Simulation summary

[RPBE//rev-vdW-DF2] C2H6(a) → 2 CH3(a) over Mo(321): E_TS relative to the gas-phase reactant = 1.92 eV